Computed values

Crystal & Space group & System & Functional & Calculated band gap E$_g$ [eV] & experiment \\
\hline
Y2AsPO6 & R3m & - & vdW-DF2 & 3.54 & - \\
rock-salt MgS & - & - & HISS & 4.42 & - \\
trigonal Sn$_4$TeS$_7$ & P3m1, trigonal & +3% (0001) biaxial strain & GW (G0W0@r2SCAN) & 1.65 & - \\
tetragonal V$_2$Ag$_3$LiK$_2$O$_8$ & P-4, tetragonal & -2% (001) biaxial strain & r2SCAN & 2.16 & - \\
monoclinic Cd$_2$Cu$_3$AsO$_6$ & C2/m, monoclinic & - & LDA & 0.19 & - \\
AgTiSnS4 & Imma & - & HSE06 & 0.00 & - \\
trigonal Al$_2$PAs & P3m1, trigonal & - & PBEsol+D3 & 1.49 & - \\
tetragonal ZrSrO$_3$ & - & pressurized to 6 GPa & WC & 3.77 & - \\
KClF6 & R-3m & +0.8% biaxial strain in the (11-20) plane & HSE06 & 4.46 & - \\
tetragonal Rb$_3$O$_4$F & I4/mmm, tetragonal & - & v2-sregTM & 0.00 & - \\
orthorhombic Sc$_2$SSe$_2$ & Immm, orthorhombic & - & TASK & 1.30 & - \\
tetragonal GeSe$_2$ & I-42d, tetragonal & under biaxial strain of +2.4% in the (001) plane, other dimensions fixed & TASK & 2.70 & unstrained GeSe2 (amorphous): optical gap = 2.2 eV (optical absorption) \\
monoclinic GaLiNaSbS$_4$ & P2/m, monoclinic & at the lattice parameters of NaLiScSbS$_4$ & r2SCAN & 0.64 & - \\
monoclinic HgCN$_2$ & P2$_1$/c, monoclinic & - & LAK & 2.13 & - \\
C6H6N4O2 & P-1 & -3% biaxial strain in the (001) plane & HSE06+D3 & 3.87 & - \\
monoclinic C$_3$H$_9$ClSi & P2$_1$/m, monoclinic & +3% (100) biaxial strain & HSE12s & 7.24 & - \\
triclinic C$_4$H$_{10}$N$_4$O$_2$ & P-1, triclinic & pressurized to 4 GPa & HSE06+D3 & 6.45 & - \\
AlB5N6 & P3m1 & -1.2% biaxial strain in the (10-10) plane & vdW-DF-cx & 3.31 & - \\
CaSb2O4 & I4/mmm & on the lattice of CaIn2O4 & DSH & 2.58 & - \\
orthorhombic SiSe$_2$ & Ibam, orthorhombic & pressurized to 4 GPa & TASK & 2.48 & SiSe2 (phase not stated) at ambient pressure: band gap = 2.4 eV \\
triclinic In$_2$Au$_3$Pd$_2$Ni$_2$ & P-1, triclinic & P-1 chemical order, 57% hetero-pairs & HSE06 & 0.00 & - \\
SnAu2H8 & P-1 & +1.6% uniaxial strain along [100] & HSE06+D3(BJ) & 0.00 & - \\
monoclinic Y$_2$La$_4$Ge$_3$Se$_3$ & Cm, monoclinic & - & HSE06 & 0.00 & - \\
monoclinic Sn$_2$VS$_2$Te$_2$Se$_2$ & C2/m, monoclinic & - & HSE06+D3(BJ) & 0.00 & - \\
HfSn4S8Se2 & C2/m & +1.5% biaxial strain in the (001) plane & HSE06+D3(BJ) & 1.39 & - \\
trigonal AsAlNSb & P3m1, trigonal & - & HSE06 & 0.24 & - \\
tetragonal Y$_2$AsBi & P4/mmm, tetragonal & - & LDA (VWN)+SOC & 0.00 & - \\
CS2 & P63/mmc & at 1.5 GPa & HSE06+D3(BJ) & 0.00 & - \\
monoclinic C$_{16}$H$_6$F$_4$N$_2$O$_2$ & P2$_1$/c, monoclinic & - & r2SCAN+D3(BJ)-ATM & 1.11 & - \\
monoclinic HgZnMg$_2$SSe$_3$ & Pm, monoclinic & pressurized to 1 GPa & HSE06 & 1.90 & - \\
cubic Ir$_2$RuGe & Fm-3m, cubic & - & PBEsol+DMFT & 0.00 & - \\
rhombohedral AlGa$_5$N$_4$P$_2$ & R3, rhombohedral & - & HSE06 & 1.39 & - \\